First-principles data

When HfZr3O8 [Pmm2] is calculated with HSE06@PBE, the calculated widest band gap in the vicinity of the Fermi level is 6.143 eV and the calculated energy gap between occupied and unoccupied states is 6.143 eV. We ran DFT (PBEsol) on La substituting for Mg (site 1 of 2) in MgCdZnO3 [Cm] (25% La) and found that its calculated widest band gap in the vicinity of the Fermi level is 0.816 eV and its calculated energy gap between occupied and unoccupied states is 0.000 eV. When Bi on the Si site in α-cristobalite SiO2 (substitution level 1/8) is calculated with DFT (PBE), the calculated widest band gap in the vicinity of the Fermi level is 4.002 eV and the calculated energy gap between occupied and unoccupied states is 0.507 eV. In experiments on undoped SiO2 (amorphous), the band gap is 8.9 eV (approximate). We ran B3LYP on Co on the Cr site in CuAlCr4S8 [I-4m2] (substitution level 1/8) and found that its calculated widest band gap in the vicinity of the Fermi level is 2.005 eV, its calculated energy gap between occupied and unoccupied states is 2.005 eV, its net spin magnetization integrated over the cell is 21 μB and its largest local magnetic moment (spin contribution) is 2.791 μB.